With r2SCAN meta-GGA, we obtain for a dilute V impurity in body-centered cubic W a solution energy of V on the W site of -0.52 eV, a W-site substitutional solution enthalpy of V at solute saturation of -0.08 eV, a misfit volume of substitutional vanadium on the tungsten sublattice of -2.5 Å3 and a V–vacancy binding energy for V on the W site of -0.18 eV.